With RPBE//rev-vdW-DF2, we obtain for CCCO* → C2* + CO* on Ru(10-15) an activation barrier from the adsorbed reactant of 0.25 eV. Calculations on the splitting of adsorbed CO into adsorbed carbon and oxygen atoms on the molybdenum (110) surface already carrying 8.9 carbon atoms per square nanometer (1.12 nm² cell) with optB88-vdW//rev-vdW-DF2 (remark: the same calculation in rev-vdW-DF2 missed its lab check on clean surfaces' barriers; the surface itself rearranges; the layer rearranges into a higher form than its reference, and a lower one may exist; the layer has a lower arrangement that the search missed; may include a further rebuilding of the surface) yield an activation barrier from the adsorbed reactant of 0.73 eV and a reverse activation barrier from the separately adsorbed products of 2.43 eV.